DFT results

Formula, Space group, Method, Remark, Energy of mixing from Cu2Ti3TeP6O24 and Ag2Ti3TeP6O24 in the R3 structure [meV/atom]
rhombohedral CuAgTi3TeP6O24, R3, WC, doubtful: it includes the strain energy of another functional's geometry, 6.957